First-principles data

diffusion of the pair of substitutional Zn and a vacancy on Ni sites along the Σ5 (310)[001] symmetric tilt grain boundary in CsCl-type NiAl | GGA-PBEsol (remark: not checked against measurements) | defect formation energy at the boundary minus that of the same defect in bulk NiAl: -1.17 eV